Calculations on Mg3Y3PtPd2 in P31m, No. 157 with DFT-PBEsol yield a density of states within about 0.4 eV of the Fermi level of 0.719 states/eV per atom.
Calculations on the (100) surface of TiCu4 in Pnma (8.9 Å film) with DFT (r2SCAN) yield a density of states within about 0.4 eV of the Fermi level of 0.543 states/eV per atom.
With HISS, we obtain for a neutral Ni vacancy (site 1 of 4) in Sc3Ni8Sn in Cm (36-atom cell) a density of states within about 0.4 eV of the Fermi level of 0.507 states/eV per atom.
Calculations on KSr2Nb3O9 in P-3m1, No. 164 with DFT (r2SCAN) yield a density of states within about 0.4 eV of the Fermi level of 0.207 states/eV per atom.
Calculations on neutral antisite vanadium on the platinum sublattice (site 1 of 4) in VFe2Pt9 in P4/mmm, No. 123 (48 atoms per supercell) with r2SCAN+rVV10 yield a density of states within about 0.4 eV of the Fermi level of 0.767 states/eV per atom, a spin polarisation near the Fermi level of -6.94 % and a largest spin moment on one atom of 3.626 μB.
With DFT-PBEsol, we obtain for La6C2BiSb in Fm-3m, No. 225 a density of states within about 0.4 eV of the Fermi level of 0.736 states/eV per atom, a shear modulus (Hill average) of 40.38 GPa, a Young's modulus (Hill average) of 101.0 GPa, a highest zone-centre vibration of the computed cell of 343.6 cm⁻¹, an energy of mixing from La3CSb and La3CBi in the Pm-3m structure of 0.817 meV/atom and a Poisson's ratio (Hill average) of 0.251.
Calculations on the neutral silicon vacancy (V(Si)) (site 2 of 3) in La2Au3AgSi4 in P-4m2, No. 115 (30 atoms per supercell) with r2SCAN+rVV10 yield a density of states within about 0.4 eV of the Fermi level of 0.339 states/eV per atom.
With DFT-PBEsol, we obtain for Sr3PtPd8 in C2/m a density of states within about 0.4 eV of the Fermi level of 0.631 states/eV per atom.
Calculations on the neutral rhodium vacancy (V(Rh)) in ZrRh2Cu in P4/mmm, No. 123 (32 atoms per supercell) with DFT (r2SCAN) (remark: doubtful) yield a density of states within about 0.4 eV of the Fermi level of 0.691 states/eV per atom.
Calculations on the neutral carbon vacancy (V(C)) (next to 6 Ti) in Ti3WAl2C2 in P3m1, No. 156 (32 atoms per supercell) with mBEEF yield a density of states within about 0.4 eV of the Fermi level of 0.467 states/eV per atom.
Calculations on Ag3Zn2F8 in C2/m, No. 12 with DFT (r2SCAN) yield a density of states within about 0.4 eV of the Fermi level of 0.429 states/eV per atom.
With revTPSS, we obtain for the neutral carbon vacancy (V(C)) (next to 3 Mo and 3 W) in W3MoC4 in P-6m2, No. 187 (32 atoms per supercell) a density of states within about 0.4 eV of the Fermi level of 0.250 states/eV per atom.
With WC, we obtain for Pt9ZnIn2 in P4/mmm, No. 123 a density of states within about 0.4 eV of the Fermi level of 0.716 states/eV per atom.
Calculations on RhPd3Te6 in R3, No. 146 with rev-vdW-DF2 (remark: doubtful) yield a density of states within about 0.4 eV of the Fermi level of 0.489 states/eV per atom.
With mBEEF, we obtain for the neutral hafnium vacancy (Vac(Hf)) (site 2 of 4) in VHf4TaC6 in P1, No. 1 (36 atoms per supercell) a density of states within about 0.4 eV of the Fermi level of 0.239 states/eV per atom.
With vdW-DF-cx, we obtain for HfZrAg in P4/nmm, No. 129 a density of states within about 0.4 eV of the Fermi level of 0.926 states/eV per atom.